First-principles data

At the r2SCAN+rVV10 level, TaN(10-10) (P-62m)/La2O3(0001) (P-3m1) shows a shortest distance across of 1.92 Å and an interface dipole of 1.16 eV.
According to r2SCAN+rVV10, YScO3(100) (Pnma)/Si(100) (Fd-3m), fit 4 has a work of separation of 1.53 J/m², a shortest distance across of 1.71 Å and an interface dipole of -2.05 eV.